Calculated properties

transition-state theory on rev-vdW-DF2//r2SCAN+rVV10 predicts that the etch step (*O)SiF3 + H2O(g) → *OH + SiF3(OH)(g) (H2O breaking the last Si-O back bond; once the site has reacted with 2 HF) on low quartz SiO2(10-10) with 7.6 vicinal silanols per square nanometre (1.31 nm² supercell) (remark: r2SCAN+rVV10 missed its lab check on barriers) has a log10 of the rate of crossing the barrier in s⁻¹ (from the gas at 1 Torr, per free site, 25 °C) of -7.1, a log10 of the rate of crossing the barrier in s⁻¹ (from the gas at 1 Torr, per free site, 250 °C) of -3.6, a log10 of the rate of crossing the barrier in s⁻¹ (from the gas at 1 Torr, per free site, 600 °C) of -1.6, a log10 of the rate constant of crossing the barrier in s⁻¹ (from the adsorbed state, 25 °C) of -6.6, a log10 of the rate constant of crossing the barrier in s⁻¹ (from the adsorbed state, 250 °C) of 1.3 and a log10 of the rate constant of crossing the barrier in s⁻¹ (from the adsorbed state, 600 °C) of 5.4.

transition-state theory on RPBE//r2SCAN+rVV10 predicts that the reaction SiH3CH3(g) + H* → SiH2CH3* + H2(g) (exchange with a surface group; the two bonds swap partners) at a surface Ge atom on hydrogen-terminated Ge(111) surface (surface cell area 1.25 nm²) (remark: not checked against measurements) has a log10 of the rate of crossing the barrier in s⁻¹ (from the gas at 1 Torr, per free site, 300 °C) of -19.6, a log10 of the rate of crossing the barrier in s⁻¹ (from the gas at 1 Torr, per free site, 400 °C) of -16.3 and a log10 of the rate of crossing the barrier in s⁻¹ (from the gas at 1 Torr, per free site, 500 °C) of -13.8.